Experiment gives Cu2GeTe3 (phase not stated) a density of 5.92 g/cm³. At the r²SCAN level, Cu2GeTe3 in P31m shows a volumetric mass density of 5.971 g/cm^3, an average nearest-neighbor distance of 2.562 Å, an a of 7.323 Å, a cell length c of 6.977 Å and a mean Te-site bond distance (CN = 4) of 2.605 Å. At the r²SCAN level, Ag2PbSe2Te in Cmc21 shows a volumetric mass density of 6.373 g/cm^3, an average nearest-neighbor distance of 2.662 Å, an a of 13.14 Å, a lattice constant b of 7.661 Å, a cell length c of 7.336 Å and a mean Pb-site bond distance (CN = 4) of 2.796 Å. According to r²SCAN, ordered Cd0.5Zn0.5S0.75Te0.25 in P3m1 has a volumetric mass density of 4.901 g/cm^3, an average nearest-neighbor distance of 2.458 Å, an a of 4.073 Å, a cell length c of 13.66 Å and a mean Cd-site bond distance (CN = 4) of 2.606 Å. According to r²SCAN, MgCd2O3 in P-3m1 has a volumetric mass density of 6.924 g/cm^3, an average nearest-neighbor distance of 2.249 Å, an a of 3.202 Å, a cell length c of 8.026 Å and a mean O-site bond distance (CN = 6) of 2.285 Å. At the HSE06 level, ordered AgAlS0.5Te0.5Se in C2 shows a volumetric mass density of 4.822 g/cm^3, an average nearest-neighbor distance of 2.422 Å, an a of 12.43 Å, a lattice constant b of 6.017 Å, a cell length c of 6.073 Å and an angle between the a and c axes of the conventional cell of 117.0 deg. At the HSE06 level, MgCd5S4Te2 in P1 shows a volumetric mass density of 4.799 g/cm^3, an average nearest-neighbor distance of 2.566 Å, an a of 7.417 Å, a lattice constant b of 7.417 Å, a cell length c of 7.438 Å and a mean Mg-site bond distance (CN = 4) of 2.559 Å. At the r²SCAN level, Sc2AlGa in P4/mmm shows a volumetric mass density of 4.098 g/cm^3, an average nearest-neighbor distance of 2.907 Å, an a of 4.752 Å, a cell length c of 3.348 Å and a mean Al-site bond distance (CN = 8) of 2.907 Å. In experiments on AlTaO4 (alumotantite, Pbcn), the density is 7.47 g/cm³. At the r²SCAN level, AlTaO4 in I41md shows a volumetric mass density of 7.301 g/cm^3, an average nearest-neighbor distance of 1.904 Å, an a of 6.468 Å, a cell length c of 5.914 Å and a mean Al-site bond distance (CN = 6) of 1.928 Å. At the r²SCAN level, Ti4N in Pm-3m shows a volumetric mass density of 4.745 g/cm^3, an average nearest-neighbor distance of 2.251 Å, an a of 4.158 Å and a mean radius of the first coordination shell around the titanium site of 2.653 Å. At the r²SCAN level, Ca3Bi2 in R-3 shows a volumetric mass density of 5.176 g/cm^3, an average nearest-neighbor distance of 3.187 Å, an a of 9.390 Å, a cell length c of 20.35 Å and a mean radius of the first coordination shell around the calcium site of 3.513 Å. According to r²SCAN, ScAsS2 in C2/c has a volumetric mass density of 3.456 g/cm^3, an average nearest-neighbor distance of 2.509 Å, an a of 15.82 Å, a lattice constant b of 3.628 Å, a cell length c of 6.217 Å and an angle between the a and c axes of the conventional cell of 97.68 deg. At the r²SCAN level, CaCu4P2 in R-3m shows a volumetric mass density of 5.744 g/cm^3, an average nearest-neighbor distance of 2.423 Å, an a of 3.993 Å, a cell length c of 22.37 Å and a mean Ca-site bond distance (CN = 14) of 3.099 Å. At the r²SCAN level, Ca2AuIn3 in Cm shows a volumetric mass density of 6.744 g/cm^3, an average nearest-neighbor distance of 2.950 Å, an a of 11.20 Å, a lattice constant b of 4.791 Å, a cell length c of 7.534 Å and an angle between the a and c axes of the conventional cell of 130.8 deg. According to HSE06, SnCd4S2Te3 in R3m has a volumetric mass density of 5.179 g/cm^3, an average nearest-neighbor distance of 2.727 Å, an a of 4.409 Å, a cell length c of 58.02 Å and a mean Sn-site bond distance (CN = 4) of 3.019 Å. According to r²SCAN, LaPtSi2 in R-3m has a volumetric mass density of 8.164 g/cm^3, an average nearest-neighbor distance of 2.635 Å, an a of 4.109 Å, a cell length c of 16.28 Å and a mean Pt-site bond distance (CN = 6) of 2.484 Å. According to HSE06, BaSrTa4O12 in P2/m has a volumetric mass density of 7.726 g/cm^3, an average nearest-neighbor distance of 2.001 Å, an a of 5.954 Å, a lattice constant b of 3.893 Å, a cell length c of 10.58 Å and an angle between the a and c axes of the conventional cell of 90.66 deg.